Calculated properties

one adsorbed Al atom at a B-type step (triangular microfacet) of Al(111) with an alternating Al–Ni step edge; r²SCAN+rVV10 (remark: this method missed its lab check on metal adatoms; the adatom is metastable, as it's lower once it enters or rearranges the surface; the clean slab's structure differs between functionals; the added element's arrangement is assumed); energy change on adsorbing a free atom at the step's foot (negative if bound): -3.701 eV